the gas-phase reaction GaH2Me → GaH + CH4 was studied in PBE0-D3(BJ) (remark: not checked against measurements), where its single-step entropy of activation, ΔS‡, at 298 K and 1 bar equals 3 J/(mol K).

the gas-phase reaction WO(CH₃O)₃Cl + CH₃OH → WO(CH₃O)₄ + HCl was studied in ωB97X-D3(BJ), where its activation entropy ΔS‡ at 298 K and 1 bar for the singlet pathway from isolated reactants equals -178.3 J/(mol K) and its ZPE correction to the singlet barrier height measured from the isolated reactants equals -6.2 kJ mol⁻¹.

the gas-phase abstraction Cu(P(CH3)3)(acac) + Cl → Cu(CH3C(O)CHC(CH2)O)(P(CH3)3) + HCl (acac: acetylacetonate) was studied in ωB97X-D3(BJ), where its entropy of activation at 298 K and 1 bar (doublet pathway, from separated reactants) equals -118.0 J/(mol K) and its ZPE correction to the doublet barrier height measured from the isolated reactants equals -18.1 kJ mol⁻¹.

Within ωB97X-D3(BJ), the gas-phase reaction MoCp2 + Si(OH)(NH2)3 → MoH(OSi(NH2)3)Cp2 (second reactant: a molecular model of a silanol on nitride; surface modeled: silicon nitride) is found to have an activation entropy ΔS‡ at 298 K and 1 bar for the singlet pathway from isolated reactants of -204.9 J/(mol K) and a ZPE correction to the singlet barrier height measured from the isolated reactants of -0.7 kJ mol⁻¹.

Within ωB97X-D3(BJ), the metathesis reaction GaH₂(CH₃) + SiH₄ → GaH₃ + SiH₃CH₃ in the gas phase is found to have an activation entropy ΔS‡ at 298 K and 1 bar for the singlet pathway from isolated reactants of -152.4 J/(mol K) and a ZPE correction to the singlet barrier height measured from the isolated reactants of 13.0 kJ mol⁻¹.

the gas-phase oxidative addition Ru(cymene) + HF → RuH(cymene)F (cymene: p-cymene) was studied in ωB97X-D3(BJ) (ωB97X-V for some structures), where its standard entropy of activation at 298 K (p° = 1 bar) on the triplet surface with respect to infinitely separated reactants equals -124.8 J/(mol K) and its ΔE_ZPE (triplet TS minus separated reactants) equals -4.2 kJ mol⁻¹.

Within ωB97X-D3(BJ), the gas-phase protolysis Mo(CH2CHCH2)Cp(CO)2 + (CH3)2NNH2 → Mo(CH3N(CH3)NH)Cp(CO)2 + CH3CHCH2 is found to have an activation entropy ΔS‡ at 298 K and 1 bar for the singlet pathway from isolated reactants of -180.9 J/(mol K) and a ZPE correction to the singlet barrier height measured from the isolated reactants of -10.2 kJ mol⁻¹.

the gas-phase reaction between CrO₂Cl₂ and SiH₂Cl₂ yielding the addition product CrO(SiH₂ClO)Cl₃ was studied in ωB97X-D3(BJ), where its activation entropy ΔS‡ at 298 K and 1 bar for the singlet pathway from isolated reactants equals -170.6 J/(mol K) and its ZPE correction to the singlet barrier height measured from the isolated reactants equals 2.2 kJ mol⁻¹.

Ir(hfac)(CO)₂(g) + HCl(g) → IrCl(CO)₂(g) + Hhfac(g) (Hhfac: hexafluoroacetylacetone (enol), hfac: hexafluoroacetylacetonate) was studied in ωB97X-D3(BJ), where its activation entropy ΔS‡ at 298 K and 1 bar for the singlet pathway from isolated reactants equals -132.0 J/(mol K) and its ZPE correction to the singlet barrier height measured from the isolated reactants equals 1.6 kJ mol⁻¹.

the gas-phase silylation MoH2Cp2 + SiHCl3 → MoH(SiCl3)Cp2 + H2 was studied in ωB97X-D3(BJ), where its activation entropy ΔS‡ at 298 K and 1 bar for the singlet pathway from isolated reactants equals -159.3 J/(mol K) and its ZPE correction to the singlet barrier height measured from the isolated reactants equals -8.0 kJ mol⁻¹.

the gas-phase reaction Mo(cyclo[CH2CHCHCHCHCHCH])(CO)2 + Si(OH)(CH3)(OSiH3)2 → MoH(cyclo[CH2CHCHCHCHCHCH])(OSi(CH3)(OSiH3)2)(CO)2 (second reactant: a molecular model of a silanol beside a methyl; surface modeled: a low-k organosilicate) was studied in ωB97X-D3(BJ), where its activation entropy ΔS‡ at 298 K and 1 bar for the singlet pathway from isolated reactants equals -212.3 J/(mol K) and its ZPE correction to the singlet barrier height measured from the isolated reactants equals -6.4 kJ mol⁻¹.

the gas-phase reaction GeCl₂I₂ + HI → GeClI₃ + HCl was studied in ωB97X-D3(BJ), where its activation entropy ΔS‡ at 298 K and 1 bar for the singlet pathway from isolated reactants equals -151.1 J/(mol K) and its ZPE correction to the singlet barrier height measured from the isolated reactants equals -1.3 kJ mol⁻¹.